We ran rev-vdW-DF2 on the decomposition of adsorbed SiHN(C(CH3)(NCH3))(CH3) to adsorbed N,N'-dimethylacetamidinate and adsorbed SiH over Cu(111) (Me-amd: N,N'-dimethylacetamidinate) (remark: this method missed its lab check) and found that its activation energy from the adsorbed reactant is 0.46 eV.
We ran r²SCAN on Zn on Ga's site next to a vacancy of O in InGaZnO4 [P2/m] (with its cations ordered, on the O site with 2 Ga + 2 Zn neighbours at a mean 1.99 Å, net spin 1 μB at charge 0 and 0 μB at charge -1) (remark: one charge is never the lowest (negative U); one charge would lose its carrier to a band; such barriers missed their lab check, and real ones can be far lower) and found that its Eb,n (classical, CC diagram, q = 0 before capture) is 0.30 eV and its classical activation energy for hole capture at charge -1, from the CC diagram is 0.19 eV.
We ran rev-vdW-DF2 on the band of the antisymmetric N-H stretch of hydrogen-bonded NH2 bonded to Si (one mode per cell) at the reacting site after the step N-H* + MoF6 → N-MoF5* + HF on NH2/NH-terminated β-Si3N4(0001) (6.0 NH2 nm⁻², 6.0 NH nm⁻²) (A_cell = 1.5 nm²) (remark: not checked against measurements; the product may have lower forms) and found that its out-of-plane IR intensity per cell is 10 km/mol.
We ran RPBE on r2SCAN+rVV10 geometries on lone gold atom on a free-standing one-layer 1H-WS2 membrane with a small pore of two neighbouring missing S columns (remark: the same calculation in r2SCAN+rVV10 missed its lab check; a lower state that displaces an atom of the sheet isn't counted) and found that its binding energy at the global-minimum site with respect to the free atom, positive if bound is 2.07 eV and its relative energy of the deepest site (zero: adatom on pristine sheet) is -1.81 eV.
We ran HSE06-D3(BJ)//r2SCAN+rVV10 on tricarbonyl(trimethylenemethane)ruthenium adsorbed on a full inhibitor layer of pivalic acid (bound by tBuCOOH + OH* → C5H9O2* + H2O; 2.8 per nm²) on amorphous SiO2 with 4.1 OH per nm² (1.45 nm² cell) (remark: not checked against measurements; one patch of a glass that a learned potential made; the slab has a lower form) and found that its adsorption energy for molecular (undissociated) adsorption, negative if favourable is -0.64 eV.
We ran r2SCAN+rVV10//rev-vdW-DF2 on HCOO adlayer on the Mo(111) surface (lateral cell area: 1.2 nm²) (remark: the surface itself rearranges; a forced packing, past saturation) and found that its adlayer formation energy per adsorbate at 12.5 nm⁻², from H2O(g), CH4(g) and H2(g) is 1.24 eV.
We ran rev-vdW-DF2 on the band of the antisymmetric Ge-H stretch of GeH3 bonded to Ge (one mode per cell) at the reacting site before the step GeH3* → GeH* + H2(g) (at two bonded surface atoms (Ge-GeH3 and Ge-H)) on Si(110) slab with H atoms on the remaining surface sites (A_cell = 1.3 nm²) and found that its harmonic frequency ω is 2053 1/cm.
We ran transition-state theory on optB88-vdW//r2SCAN+rVV10 (no better than guessing on published processes) on the initial uptake of bis(cyclopentadienyl)ruthenium after the inhibitor (dimethylamino)trimethylsilane (100 Pa; a layer with a one-molecule gap in each cell wherever it stays) on bare Ru(0001) versus amorphous SiO2 with 4.1 OH per nm² (precursor at 10 Pa) (remark: r2SCAN+rVV10 missed its lab check on sticking probabilities; first steps on ideal surfaces, not a film's selectivity; one patch of a glass that a learned potential made; the slab has a lower form; this approach missed its lab check on selectivity; uptake on Ru(0001) may be too high; uptake on SiO2 may be too high) and found that its base-10 logarithm of the uptake rate on Ru(0001) relative to SiO2 at 150 °C is 20.9 and its base-10 logarithm of the uptake rate on Ru(0001) relative to SiO2 at 250 °C is 17.5.
We ran r2SCAN+rVV10 on a top Ni atom (originally bonded to 5 Cl) carrying 1 CH3 (the surface has 1 Cl fewer) on NiCl2(10-14) (A = 1.44 nm² per surface cell) (remark: another spin state is close in energy) and found that its QTAIM charge of the Ni atom is 1.01 e, its total Bader charge of the ligands is -0.39 e, its outward relaxation of the Ni atom is 0.06 Å, its shortest bond length between the Ni atom and the surface is 2.34 Å and its no. of Ni-surface bonds left is 4.
When a C atom (in C4H10Al; bonded to 2 H, C and Al; C-C 1.53 Å, C-Al 2.03 Å) of reacted AlEt3 (split into C4H10Al (on Co) and C2H5 (on Co)) on adsorbate-free Co(0001) (θ = 1.19 nm⁻²) is calculated with RPBE ΔSCF on r2SCAN+rVV10 geometries (remark: its lab check passed, but had no case like this; other products may be lower), the C 1s core-level binding energy (CLBE, Fermi-level reference, aligned to one measured peak) is 283.28 eV.
When an N vacancy near the heterointerface of Al0.25Ga0.75N grown pseudomorphically on GaN(0001) (3.5 Å into Al0.25Ga0.75N from interface 1, Ga-face GaN (0001) / Al0.25Ga0.75N, mixed 1 Al, 3 Ga coordination) is calculated with HSE (remark: one site in one model; this method missed its lab check; includes rebonding), the configuration coordinate displacement ΔQ for the +3/+1 transition is 7.3 amu^½ Å.
We ran ωB97M(2)//PBE0-D3(BJ) on the gas-phase reaction Pt(C2H4)(CO)3 → Pt(C2H4)(CO)2 + CO (remark: not checked against measurements) and found that its bond dissociation enthalpy at 298 K is 15.8 kJ/mol.
When the reaction TiCpCl3* → TiCpCl2* + Cl* on Si-terminated TiSi(210) (axes b < c < a) is calculated with rev-vdW-DF2 (remark: this method missed its lab check), the activation energy from the adsorbed reactant is 0.13 eV and the apparent activation energy relative to the gas-phase reactant is -1.95 eV.
When Tl on Al's site at the intrinsic stacking fault on (111) in AlAs [F-43m] (charge 0) is calculated with HSE06 on r2SCAN geometries (remark: not checked against measurements), the segregation energy at the site closest to the fault plane (negative = bound) is -0.009 eV and the segregation energy at the lowest-energy site near the fault (negative = bound) is -0.019 eV.
When the reaction O-H* + Ru(tmm)(CO)3 → O-Ru(CO)3(tmm·H)* (Ru(tmm)(CO)3 = tricarbonyl(trimethylenemethane)ruthenium) at a full inhibitor layer of butanethiol (bound by BuSH + OH* → C4H9S* + H2O; 3.0 per nm²), less one molecule per cell, on hydroxylated monoclinic ZrO2(-111), with 4.5 bridging OH per nm² (1.33 nm² cell) is calculated with r2SCAN+rVV10 (remark: not checked against measurements; other bonds change too), the reaction energy with the products still adsorbed, referenced to the separated reactants is -0.26 eV.
When the second transition state for hydrolysis of the Si–O bond in the SiO2 cluster model Si(OH)3-OSi(OH)3 in water (4 further explicit waters, in pure water, associative path; at this point: Si-O breaks and H transfer) is calculated with B3LYP-D4/C-PCM, the Si–O_LG distance (LG: leaving group) is 1.939 Å and the imaginary frequency magnitude is 541 1/cm.
When O-site S in monoclinic hafnia [P21/c] (3-fold Hf-coordinated O site, mean distance 2.08 Å, total magnetic moment 0 μB for q = 0 and 1 μB for q = -1) is calculated with HSE (remark: from an extrapolated curve; such values missed their lab check), the E_rel (q = -1, from the q = 0 geometry) is 0.66 eV and the electron–phonon coupling strength (Huang–Rhys factor) in charge state -1, from the geometry of charge state 0 is 18.
When cyclic CH2CH2CHCHCH adsorbed on Si-terminated NbSi2(10-12) is calculated with optB88-vdW//rev-vdW-DF2 (remark: the same calculation in rev-vdW-DF2 missed its lab check), the formation energy referenced to gas-phase CH4 and H2 is 4.13 eV.
When the reaction O-[C3H9Si]* + Ru(EtCp)2 → O-Ru(EtCp)* + [C3H9Si]EtCp (Ru(EtCp)2 = bis(ethylcyclopentadienyl)ruthenium) at a full inhibitor layer of (dimethylamino)trimethylsilane (bound by SiMe3(NMe2) + H* → SiC3H9* + C2H7N; 3.4 per nm²) on amorphous TiO2 surface bearing 4.1 OH groups per nm² (slab cell with a surface area of 1.46 nm²) is calculated with r2SCAN+rVV10 (remark: one patch of a glass that a learned potential made), the TS bond length of the reacting Si–C pair is 1.99 Å, the TS bond length of the reacting Ru–O pair is 2.26 Å, the TS bond length of the reacting Si–O pair is 2.16 Å, the smallest of 5 reacting Ru–C interatomic distances at the saddle point is 2.14 Å and the reacting ruthenium–carbon distance at the transition state, longest of 5 is 2.74 Å.
We ran r²SCAN on an As interstitial in silicon carbodiimide nitride [Aea2] and found that its Q_Bader(As), q = -3 is 0.45 e.
When a 3-atom W cluster on hydroxylated α-Al2O3(0001), with 15.3 bridging OH per nm² (lowest flat-lying form) is calculated with r2SCAN+rVV10 (remark: the flat form isn't level), the d_min(W-W) in the cluster is 2.28 Å, the shortest distance to a surface O atom is 2.16 Å, the overall charge state of the cluster from Bader charge analysis is 0.14 e, the Hirshfeld-partitioned net spin moment on the supported cluster is 1.6 μB and the energy to detach the cluster from the support with its shape held frozen (positive if bound) is 2.52 eV.
When the 12 In atoms in amorphous oxide with a metal composition of In:Ga:Zn = 1:1:4 (melt-quench model no. 1, without defects) is calculated with LAK on r2SCAN geometries (remark: such values missed their lab check, which had only other elements; a learned potential made the glass), the absolute indium-115 quadrupolar coupling C_Q averaged over all indium atoms is 193 MHz and the mean abs(C_Q) of ¹¹⁵In (9 sites, In–O CN = 5) is 200 MHz.
When F atom loss from gaseous GeF3I to form GeF2I is calculated with r2SCAN-D4//ωB97X-D3(BJ) (remark: not checked against measurements), the bond dissociation energy at 0 K is 4.99 eV.
We ran scalar-relativistic MP2 on a single gas-phase pair of neutral Mn and Br atoms (state: lowest found, energy reference: free atoms) (remark: not checked against measurements) and found that its interaction energy at a separation of 0.9 Å is 178.4 eV, its interaction energy at a separation of 1.1 Å is 69.86 eV, its interaction energy at a separation of 1.2 Å is 44.95 eV, its interaction energy at a separation of 1.3 Å is 28.14 eV, its interaction energy at a separation of 1.4 Å is 17.21 eV and its interaction energy at a separation of 1.5 Å is 9.998 eV.